NH$_{2}$/OH/NH-terminated amorphous Si$_{2}$N$_{2}$O (1.7, 3.4 and 3.4 groups/nm², respectively), reaction O-H* + GeH4 → O-GeH3* + H2, 1.18 nm² periodic slab model by r2SCAN+rVV10 (remark: one patch of a glass that a learned potential made; the slab has a lower form) -> H-H separation at the saddle point (bond formed in the reaction) 0.79 Å, Ge–O separation at the saddle point for the bond that forms 3.28 Å, O–H separation at the saddle point for the bond that breaks 1.72 Å, Ge–H separation at the saddle point for the bond that breaks 2.26 Å, TS imaginary frequency (lower bound) 194 cm^-1, ΔZPE‡ relative to the separated reactants -0.02 eV
otherwise clean Si(001)-2×1, with its top layer of Ge, reaction SnH2* → Sn* + H2(g) (elimination from an adsorbed fragment; the group's H leaves with one of its own H atoms) bridging neighbouring atoms of two dimers in one row (Ge and Ge), 2.36 nm² cell by r2SCAN+rVV10 (remark: the surface rearranged as it relaxed) -> R(H-H) in the transition-state geometry, new bond 1.09 Å, TS bond length of the shorter of the two Sn–H bonds that are cleaved 1.90 Å, TS bond length of the longer of the two Sn–H bonds that are cleaved 2.03 Å, lower limit of the transition-state imaginary frequency 1101 cm^-1
H-passivated Si(110) with a single H bonded to every outermost Si atom, reaction Si-H* + BuSH → Si-SBu* + H2 (BuSH = butanethiol), 1.25 nm² periodic slab model by r2SCAN+rVV10 -> H-H separation at the saddle point (bond formed in the reaction) 1.07 Å, S–Si separation at the saddle point for the bond that forms 2.53 Å, Si–H separation at the saddle point for the bond that breaks 1.72 Å, S–H separation at the saddle point for the bond that breaks 1.57 Å, TS imaginary frequency (lower bound) 1150 cm^-1, ΔZPE‡ relative to the separated reactants -0.07 eV
methylated a-SiO$_{2}$ (SiOCH model) with 2.8 Si-CH$_{3}$ and 1.4 OH per nm², reaction O-H* + SiH2(NEt2)2 → O-SiH(NEt2)2* + H2 (SiH2(NEt2)2 = bis(diethylamino)silane), 1.45 nm² periodic slab model by r2SCAN+rVV10 (remark: one patch of a glass that a learned potential made; the slab may have a lower form) -> H-H separation at the saddle point (bond formed in the reaction) 0.99 Å, Si–O separation at the saddle point for the bond that forms 2.05 Å, O–H separation at the saddle point for the bond that breaks 1.22 Å, Si–H separation at the saddle point for the bond that breaks 1.71 Å, TS imaginary frequency (lower bound) 1040 cm^-1
H-covered Ge(001)-2×1, with one Sn atom as the first atom's partner in its dimer, reaction H* + H* → H2(g) (recombinative desorption) at neighbouring atoms of two dimers in one row (Ge-H and Ge-H), 2.56 nm² simulation cell by r2SCAN+rVV10 -> R(H-H) in the transition-state geometry, new bond 0.94 Å, TS bond length of the shorter of the two Ge–H bonds that are cleaved 1.94 Å, TS bond length of the longer of the two Ge–H bonds that are cleaved 1.94 Å, lower limit of the transition-state imaginary frequency 183 cm^-1
otherwise clean Si$_{0.75}$Ge$_{0.25}$(001)-(2×1) strained to the Si lattice constant (−1.0%), reaction H* + H* → H2(g) (recombinative desorption) at the two atoms of one dimer (Si-H and Si-H), 2.36 nm² simulation cell by r2SCAN+rVV10 (remark: one random arrangement of the alloy) -> R(H-H) in the transition-state geometry, new bond 0.99 Å, TS bond length of the shorter of the two Si–H bonds that are cleaved 1.66 Å, TS bond length of the longer of the two Si–H bonds that are cleaved 2.04 Å, lower limit of the transition-state imaginary frequency 917 cm^-1
Ru(0001), with a full layer of H in fcc hollows, reaction H2 → H* + H*, 1.01 nm² cell by r2SCAN+rVV10 -> interatomic H–H distance at the TS for a bond that breaks 1.41 Å, TS imaginary frequency (lower bound) 206 cm^-1, ΔZPE‡ relative to the separated reactants 0.03 eV
H-covered Ge(111), reaction H* + H* → H2(g) (recombinative desorption) at two neighbouring top atoms (Ge-H and Ge-H), 1.25 nm² simulation cell by r2SCAN+rVV10 -> R(H-H) in the transition-state geometry, new bond 0.90 Å, TS bond length of the shorter of the two Ge–H bonds that are cleaved 2.01 Å, TS bond length of the longer of the two Ge–H bonds that are cleaved 2.01 Å, lower limit of the transition-state imaginary frequency 86 cm^-1
H-terminated Si(001)-(2×1) with one P atom in the nearest equivalent surface site not bonded to the reaction site, reaction H* + H* → H2(g) (recombinative desorption) at neighbouring atoms of two dimers in one row (Si-H and Si-H), no H bonded to P, surface unit cell of 2.36 nm² by r2SCAN+rVV10 -> R(H-H) in the transition-state geometry, new bond 0.81 Å, TS bond length of the shorter of the two Si–H bonds that are cleaved 2.24 Å, TS bond length of the longer of the two Si–H bonds that are cleaved 2.28 Å, lower limit of the transition-state imaginary frequency 361 cm^-1
otherwise H-covered diamond(111), reaction H(g) + CH3* → CH2* + H2(g) (abstraction by a radical) at a surface C atom, a neighbouring C bears H, 0.88 nm² cell by r2SCAN+rVV10 -> R(H-H) in the transition-state geometry, new bond 0.92 Å, transition-state interatomic distance of the C–H bond broken in the reaction 1.37 Å, lower limit of the transition-state imaginary frequency 1237 cm^-1
H-covered Si(001)-2×1, reaction H* + H* → H2(g) (recombinative desorption) at neighbouring atoms of two dimers in one row (Si-H and C-H), 2.36 nm² cell by r2SCAN+rVV10 -> R(H-H) in the transition-state geometry, new bond 0.91 Å, transition-state interatomic distance of the Si–H bond broken in the reaction 2.09 Å, transition-state interatomic distance of the C–H bond broken in the reaction 1.71 Å, lower limit of the transition-state imaginary frequency 774 cm^-1